Computed values

1. Ba,W-codoped polar orthorhombic ZrO2 (Pca2₁) with 3.12% Ba and 3.12% W on the cation sites, σ = 0, one Zr30BaWO64 SQS supercell, coherent polarization reversal with polar/spacer layer exchange: PBEsol (remark: the same calculation in r2SCAN+rVV10 missed its lab check; real films switch at far lower fields) ideal coercive field from the steepest point of the switching energy profile, forward 7.5 MV/cm, intrinsic switching field from the maximum slope of the energy path, backward 7.6 MV/cm
2. non-crystalline In-Ga oxide of metal composition In:Ga = 1:1, Ga atom (bonded to 5 O at 1.88 to 1.97 Å), defect-free quenched configuration #7: HSE06 on r2SCAN geometries (remark: such values missed their lab check; a learned potential made the glass) C_Q(⁷¹Ga) 13.2 MHz
3. hafnium(IV) oxide (Pca21), carbon-for-oxygen substitution, O site with Hf coordination number 4 and average bond distance 2.18 Å, supercell moment 0 μB for charge +6, 1 μB for charge +5, metastable atomic arrangement for charge +5: r²SCAN (remark: it has rearranged away from the named sites; one charge is never the lowest (negative U); an unsure charge correction; a lower structure may be missing; such energies were too low in their lab check) E_opt (vertical), electron photoionization to the conduction band from charge +5 2.75 eV, vertical PL energy, valence band hole captured by the defect at q = +5 2.19 eV
4. F-covered Ge(001)-2×1, reaction H2(g) + F* → H* + HF(g) (exchange with a surface group; the two bonds swap partners) at a surface Ge atom, 2.56 nm² cell: HSE06-D3(BJ)//r2SCAN+rVV10 (remark: not checked against measurements) forward reaction barrier from the adsorbed state 1.54 eV, E_TS relative to separated reactants 1.44 eV, reverse barrier from the adsorbed products 1.94 eV, overall reaction barrier, maximum energy rise from any state to a subsequent state, including product desorption 1.54 eV
5. Mo (Im-3m), S on Mo's site at the ⟨100⟩ edge dislocation, Burgers vector ⟨100⟩, line along ⟨011⟩, glide plane (011), one defect per 8.9 Å of line: PBEsol nearest-neighbor distance of S at the dislocation core 2.39 angstrom, Loewdin partial charge of the sulfur atom at the dislocation core 0.08 e, lowest-energy site to core center distance 1.6 angstrom, percentage excess in Voronoi volume at its preferred site in the pristine core -6.2 %
6. bare Ru(0001), C atom (bonded to H, 2 C and Ru, and to Ru of the surface; one of 2 alike) of intact adsorbed Ru(EtCp)2, coverage 0.99 per nm²: PBEsol ΔSCF on r2SCAN+rVV10 geometries (remark: not checked against measurements; at best metastable, as a reacted form is lower) core-level C 1s binding-energy shift (relative to C bonded to H, 2 C and Ru in gaseous Ru(EtCp)2, a mean over 2 such atoms, after adding the adsorbate-free surface's work function) 0.18 eV
7. N out-diffusion at the Mo/Si-terminated (110) face of tetragonal MoSi2, nitrogen overlayer of 9.3 atoms/nm² (5 per cell), most loosely bound atom migrating from its most stable interstitial site in the top 2.15 Å to its most stable adsorption site, others left adsorbed: r2SCAN+rVV10 + harmonic transition-state theory on rescaled rev-vdW-DF2 geometries and vibrations (remark: not checked against measurements; the layer reconstructs the surface, and other reconstructions may be lower; a whole plane shifted sideways, so it may depend on the slab's size) log₁₀[k(200 °C)/s⁻¹] -10.3, log₁₀[k(300 °C)/s⁻¹] -6.2, log₁₀[k(400 °C)/s⁻¹] -3.4
8. moly disulfide, S primary knock-on atom (PKA), 2H polytype, 3 Mo bonds, 150-atom cell, 0 K, lattice relaxed with r2SCAN+rVV10, recoil direction [-1 0.24 0.76 0.03], 38° from a bond, straight path passing 0.9 Å from the S atom 3.0 Å ahead: r2SCAN molecular dynamics (remark: not checked against measurements) threshold displacement energy for any permanent damage 18.0 eV, minimum recoil energy to create a vacancy–interstitial pair of either the recoiling atom or another atom 18.0 eV